With r2SCAN meta-GGA, we obtain for Ba2ZrTiO6 (P4/mmm) (-1% uniaxial strain along [001]) a conduction-band effective mass of 0.67 m_e.

With LAK, we obtain for HfSi3C4 (P3m1) (P = 10 GPa) (remark: doubtful) a conduction-band effective mass of 0.85 m_e.

With BLYP, we obtain for SrPbTi2O6 (Amm2) (-3% biaxial strain in the (001) plane) (remark: doubtful) a conduction-band effective mass of 0.91 m_e.

Calculations on Pb2HfZrO6 (P4/mmm) (using the Pb2HfTiO6 cell parameters) with DFT (PBE) yield a conduction-band effective mass of 0.26 m_e.

With SCAN, we obtain for famatinite-type Ga3AlAs4 (+3% uniaxial deformation along [100]) a conduction-band effective mass of 0.06 m_e.

With DFT (PBEsol), we obtain for HgSO4 (F-43m) (at 2 GPa) a conduction-band effective mass of 0.45 m_e.

With AM05, we obtain for Y2Cl3 (C2/m) (+2.4% biaxial strain in the (001) plane) a conduction-band effective mass of 2.27 m_e.

With r2SCAN meta-GGA, we obtain for BaTeF6 (Fdd2) a conduction-band effective mass of 3.73 m_e.

With GFN1-xTB (tight binding), we obtain for B2NP (R3m) a conduction-band effective mass of 0.70 m_e.

With DFT (PBE), we obtain for RbMgLaMoO6 (F-43m) a conduction-band effective mass of 1.08 m_e.

Calculations on 1T-HfS2 (P-3m1) with DFT-LDA yield a conduction-band effective mass of 0.53 m_e.

With DFT (PBEsol), we obtain for cadmium metastannate (C2/m) (ε_biax = +1% in the (010) plane) a conduction-band effective mass of 0.12 m_e.